{"compound": "bare amorphous Al2O3", "method": "PBEsol ΔSCF on r²SCAN+rVV10 geometries", "remark": "one small patch, and a learned potential made the glass; its calibration, in a metal, may not carry over", "core-level Al 2p3/2 binding energy (interior line, about 4 Å deep, from the vacuum level, calibrated to one measured line) [eV]": 79.77}
{"compound": "pristine RuAl(110)", "system": "surface Al atom (bonded to 6 Ru and Al, and to O of the adsorbate; 0.1 Å above the adsorbate-free surface's top heavy atom; one of 2 alike) beside reacted O2 (split into 2 × O (on Al and Ru)), coverage 1.00 per nm²", "method": "PBEsol ΔSCF on r²SCAN+rVV10 geometries", "remark": "its lab check passed, but had no case like this; its calibration, in a metal, may not carry over; other products may be lower", "core-level Al 2p3/2 binding energy (from the Fermi level, calibrated to one measured line) [eV]": 72.16}